Simulation summary

rhombohedral Li<sub>4</sub>YAs<sub>2</sub>(10-17) surface (R-3m, No. 166)
functional: PBEsol
surface energy: 0.79 J/m2